[PBEsol on HSE06 geometries] 4H-silicon carbide, F_i–Al_Si complex, 4H polytype, charge -1, spin 1/2, on the hexagonal site of Si, about C1 symmetry, nucleus: Si with 4 C at 1.83 to 1.89 Å, 1.83 Å from the atom with the most spin, mean of 2 alike (remark: this charge is never the stable one): net spin on the atom (in its Voronoi cell) = 0.016 electrons
[r2SCAN+rVV10] clean Si(001)-2×1, strained by −3.0% in its plane, reaction Bi (adatom) + Si (top layer) → Bi (top layer) + Si (adatom) (incorporation of an adatom), 2.22 nm² cell (remark: not checked against measurements): incorporation energy (negative if favourable) = -0.17 eV
[r2SCAN ΔSCF] amorphous Ga-Zn mixed oxide with a molar Ga-to-Zn ratio of 1:1, Ga atom (with a share of the trapped electrons; neighbours O at 1.89, 1.89 and 1.95 Å; nearest metal Ga at 2.64 Å; 1.67 Å from the defect) at an O vacancy (charge 0; the missing O was bonded to 3 Ga; nearest metals Ga at 1.6 Å, Ga at 1.7 Å, Ga at 2.4 Å, Zn at 3.0 Å and Zn at 3.4 Å) (remark: not checked against measurements; a learned potential made the glass): core-level Ga 2p binding-energy shift (relative to its element's mean in the defect-free film) = -0.25 eV
[optB88-vdW on rev-vdW-DF2 geometries] bare Ni(111) surface, ordered monolayer of the phosphonic acid C18H39O3P (R-PO(OH)2 → RPO3* + H2, R = octadecyl) (remark: this kind of calculation missed its lab check): packing density with the lowest energy per molecule (out of 3.21, 3.85 and 4.81) = 4.81 molecules/nm²
[PBEsol on r2SCAN geometries] Ta-site Y in amorphous Ni50Ta50, mean across local environments, one per site (remark: not checked against measurements; a learned potential made the glass; only 2 sites gave a value): substitution energy (against bulk Y and bulk Ta) = 1.32 eV
[B3LYP-D4/C-PCM] the aqueous cleavage of the Si-N bond of Si(NH2)F2-NHSiH3 (a cluster model of silicon nitride) by F⁻ with NH4⁺, 3 further explicit waters, etchant at 1 mol/L, its parts already together, associative path (remark: this method missed its lab check; probably overstates the barrier, as another protonated group would leave first; ωB97M-V's Si-N barriers are far below those from measured etch rates): Gibbs energy rise at 25 °C (between the two points that set ωB97M-V's barrier) = 29.4 kJ/mol
[PBEsol ΔSCF on r2SCAN+rVV10 geometries] clean (001)-oriented monoclinic ZrO2 surface, surface O atom (bonded to H and 2 Zr; 0.1 Å below the adsorbate-free surface's top heavy atom) beside reacted MeOH (split into CH3O (on Zr) and H (on O)), adsorption density 0.93 nm⁻² (remark: its lab check passed, but had no case like this; the surface is metastable, as it has a lower form; other products may be lower): core-level O 1s binding energy (from the vacuum level of the adsorbate-free surface, calibrated to one measured line) = 536.99 eV, core-level O 1s binding-energy shift (relative to the substrate's own line) = 1.18 eV
[LAK on r2SCAN geometries] amorphous phase of In-Ga-Zn-O with 1:2:1 cation stoichiometry, H atom (neighbours Ga at 1.58 Å (which has 3 O); nearest O at 2.45 and 2.64 Å) at an O vacancy with one H 2.0 Å away (charge 0; as H on metal; the missing O was bonded to 2 Ga and 1 Zn; the metals nearest to the vacant site are Ga at 1.6 Å, Zn at 2.1 Å, Ga at 2.3 Å, Ga at 3.1 Å and Zn at 3.1 Å) (remark: not checked against measurements; a learned potential made the glass; this form is never the stable one in HSE06): isotropic ¹H hyperfine coupling = 37.5 MHz, principal ¹H hyperfine value (smallest in size) = 34.2 MHz, principal ¹H hyperfine value (middle in size) = 35.6 MHz, principal ¹H hyperfine value (largest in size) = 42.5 MHz
[B3LYP-D4/C-PCM] aqueous cleavage of the Si-Sb bond of SiH2(OH)-SbH2 (a cluster model of antimony-doped silicon) by acid hydrolysis with H3O⁺, explicit solvation by 3 further H2O, 1 mol dm⁻³ etchant, by an associative mechanism (remark: this method missed its lab check; probably too high, as the hydronium must stay beside the bond): Gibbs energy rise at 25 °C (between the two points that set ωB97M-V's barrier) = 99.1 kJ/mol
[r2SCAN+rVV10] substrate-free Hf0.5Zr0.5O2 film with a thickness of 6 cation layers, cut parallel to the (001) plane of the polar Pca21 crystal, P ∥ c, Hf/Zr layer-ordered, 1×2 supercell, passivated by 2 OH⁻ on the +P face and 2 H⁺ on the −P face, 2 In_Hf + 1 V_O per 53 Å², dopants in the top cation layer of the −P face (remark: not checked against measurements; includes a lasting rearrangement of the host; sensitive to the arrangement of H; the k-mesh can miss a band edge): ionisation energy (polarization's positive face) = 6.60 eV, ionisation energy (polarization's negative face) = 5.68 eV, electron affinity (polarization's positive face) = 3.50 eV, electron affinity (polarization's negative face) = 2.58 eV, computed band gap (counting any surface states) = 3.1 eV
[r2SCAN on r2SCAN+rVV10 geometries] a free-standing (010) film of 10 cation layers cut from β (C2/m) Ga2O3, indexed on a 12.2 × 3.0 × 5.8 Å cell, with 3 NH3 taken up on each face per 69 Å² cell (remark: not checked against measurements): surface energy (mean of both faces, relative to the crystal and free NH3 at 0 K) = 0.5 J/m2, energy relative to the bulk β (C2/m) phase and free NH3 at 0 K = 104.4 meV per cation, energy change from the bare film (per NH3 taken up, negative if favorable) = -1.501 eV
[HSE06 ΔSCF on r2SCAN geometries] amorphous In-Zn mixed oxide with a molar In-to-Zn ratio of 1:3, nearest metal to an H on metal at an O vacancy holding one H (charge +1) (remark: not checked against measurements; a learned potential made the glass; some sites aren't minima in HSE06; some sites include a lasting rearrangement of the glass): scatter (1σ) of the core-level Zn 2p binding-energy shift (over 20 sites where that is Zn) = 0.23 eV
[RPBE] H diffusion along the coincidence interface of Cu(111) with Si-terminated 3C-SiC(111), matched at 13:9 surface cells, rotated by 13.9°, SiC strained by -1.4% and -1.4% (remark: the same calculation in r2SCAN missed its lab check; an idealized interface): segregation energy from its most stable site in bulk Cu (negative if bound) = -0.15 eV
[r2SCAN meta-GGA] Cl-modified Si(100) (10.2 Cl nm⁻² added to the bare p(2×2) buckled-dimer reconstruction), one impact of a neutral 25 eV Kr atom, impinging normally, impact parameters 1.55 Å (Cl, 0.7 Å below the top) and 1.81 Å (Cl, 1.9 Å below the top), slab 0 K, at the peak-force instant for the projectile (remark: not checked against measurements; one trajectory, not a mean): potential energy (relative to the slab at rest and the projectile far away) = 4.69 eV
[DD-PBE0 on HSE06 geometries] cubic Y2O3 (Ia-3), Ca on Y's site next to a vacancy of O, charge 0, spin 1/2, on the Y site with 6 O at a mean 2.28 Å, about C1 symmetry, nucleus: Y with 5 O at 2.22 to 2.30 Å, with the most spin (remark: the isotropic part lacks core polarization): isotropic ⁸⁹Y hyperfine coupling a = -69.3 MHz, axial ⁸⁹Y hyperfine coupling b (A∥ = a + 2b) = -6.56 MHz
[r2SCAN meta-GGA] rhombohedral perovskite lanthanum aluminate, point defect Sn_Al, charge state -1: Bader charge of O (mean over 2 atoms 4.5 Å from the defect's centre) = -1.53 e
[rev-vdW-DF2] clean Ir(111) surface, band of the symmetric Si-C stretch of CH3 bonded to Si (one mode per cell) at the reacting site before the step Cl* + SiMe3* → SiMe3Cl (earlier: SiMe3Cl dissociates at its bond to Cl), 1.0 nm² supercell (remark: not checked against measurements): infrared intensity (per cell, field normal to the surface) = 8.8 km/mol
[r2SCAN meta-GGA] cubic Zn4SeS3 (P-43m), point defect Cr_Zn, chemically ordered alloy: local moment on the Cr atom (charge 0, in its PAW sphere) = 3.33 μB, local moment on the Cr atom (charge -1, in its PAW sphere) = 3.70 μB
[harmonic transition-state theory on rev-vdW-DF2] reaction N2O* → N2* + O* on Ru(0001) precovered with 1.3 COD per nm², 1.59 nm² cell, cod: 1,5-cyclooctadiene (remark: this method missed its lab check on clean surfaces' barriers): log10 of the forward rate constant in s⁻¹ (200 °C) = 12.1, log10 of the forward rate constant in s⁻¹ (300 °C) = 12.4, log10 of the forward rate constant in s⁻¹ (400 °C) = 12.5, log10 of the backward rate constant in s⁻¹ (300 °C, per site at unit coverages) = -11.5, log10 of the reaction probability per collision from the gas (300 °C, if the layer doesn't block it) = 0.0
[HSE06 hybrid DFT] Si vacancy containing 2 H atoms close to the interface between Si2N2O and the underlying Si(001), depth in Si = 3.5 Å, relative to interface 1 (remark: one site in one model; a broken-symmetry spin state; includes a wider rearrangement of the stack; not checked against measurements): binding energy (positive if bound) relative to 2 free H atoms (charge 0 before and after) = 6.95 eV
[r2SCAN meta-GGA] amorphous In-Ga-Zn oxide (In:Ga:Zn = 5:1:6), O atom (bonded to 4 In; 3.85 Å from the defect) at an O vacancy holding one H (charge -1; as H on metal; the missing O was bonded to 2 In and 2 Zn; nearest metals Zn at 1.8 Å, In at 1.9 Å, In at 1.9 Å, Zn at 2.5 Å and Zn at 3.1 Å) (remark: not checked against measurements; a learned potential made the glass; the structure isn't a minimum in HSE06; metals trap two of the electrons, and in HSE06 such forms are almost never as stable as charge +1; without the cell's charged background, about 0.2 eV higher per unit of positive charge; with the core hole its sign may differ): initial-state O 1s binding-energy shift (relative to its element's mean in the defect-free film) = 0.83 eV, initial-state O 1s binding-energy shift (relative to the same atom without the defect) = 0.17 eV
[r2SCAN meta-GGA] cubic palladium (Fm-3m), vacancy-trapped helium, He coordinated by 12 Pd (remark: run without spin, though r2SCAN would give the crystal moments): Bader charge of He = -0.07 e, Bader volume of He = 5.8 Å³
[BEEF-vdW on rev-vdW-DF2 geometries] hydroxylated rutile SnO2(110), with 4.7 terminal OH and 4.7 bridging OH per nm², ordered monolayer of the silanetriol C8H20O3Si (O-H* + R-Si(OH)3 → O-Si(OH)2R* + H2O, R = octyl) (remark: not checked against measurements; sensitive to the slab's thickness; the silanes aren't cross-linked; a small difference, which magnifies errors): reaction energy per added molecule (on going from 3.11 to 4.66 per nm², negative if favourable) = 0.5 eV
[HSE06 hybrid DFT] O_i near the SiO2/4H-SiC(11-20) interface, within amorphous SiO2, 0.0 Å off interface 1, attached to 3 Si in charge state q = +2, to 2 Si in charge state q = -2 (remark: one site in one model; the defect moves or rebonds away from this site; its depth differs with its charge): net spin moment (charge state +2) = 0.00 μB, length of the O atom's shortest bond, to Si (charge state +2) = 1.746 Å, intrinsic atomic orbital (IAO) charge of the O atom (charge state +2) = -0.80 e